G₀W₀@HSE06 run on fluorite-type CoF2 finished: minimum direct quasiparticle gap within a single spin channel (G_0W_0, HSE06 starting point) = 7.45 eV, CBM exchange splitting (G0W0, HSE06 starting point) = 0.00 eV, G₀W₀(HSE06) fundamental gap = 7.36 eV, VBM spin splitting (G0W0, HSE06 starting point) = 0.00 eV
G₀W₀@HSE06 run on Ni5O6 [C2/m, monoclinic] finished: minimum direct quasiparticle gap within a single spin channel (G_0W_0, HSE06 starting point) = 2.26 eV, CBM exchange splitting (G0W0, HSE06 starting point) = 0.20 eV, G₀W₀(HSE06) fundamental gap = 1.82 eV, VBM spin splitting (G0W0, HSE06 starting point) = 0.13 eV
G₀W₀@HSE06 run on CrVO4-type FePO4 finished: minimum direct quasiparticle gap within a single spin channel (G_0W_0, HSE06 starting point) = 4.79 eV, CBM exchange splitting (G0W0, HSE06 starting point) = 0.00 eV, G₀W₀(HSE06) fundamental gap = 4.79 eV, VBM spin splitting (G0W0, HSE06 starting point) = 0.00 eV
G₀W₀@HSE06 run on CaIrO3-type NaNiF3 finished: minimum direct quasiparticle gap within a single spin channel (G_0W_0, HSE06 starting point) = 8.73 eV, CBM exchange splitting (G0W0, HSE06 starting point) = 0.00 eV, G₀W₀(HSE06) fundamental gap = 8.71 eV, VBM spin splitting (G0W0, HSE06 starting point) = 0.00 eV
G₀W₀@HSE06 run on LiVO2 [C2/m] finished: minimum direct quasiparticle gap within a single spin channel (G_0W_0, HSE06 starting point) = 3.25 eV, CBM exchange splitting (G0W0, HSE06 starting point) = 0.00 eV, G₀W₀(HSE06) fundamental gap = 2.78 eV, VBM spin splitting (G0W0, HSE06 starting point) = 0.00 eV
G₀W₀@HSE06 run on Ni2ScSbO6 [R3, rhombohedral] finished: minimum direct quasiparticle gap within a single spin channel (G_0W_0, HSE06 starting point) = 5.14 eV, CBM exchange splitting (G0W0, HSE06 starting point) = 0.00 eV, G₀W₀(HSE06) fundamental gap = 5.12 eV, VBM spin splitting (G0W0, HSE06 starting point) = 0.00 eV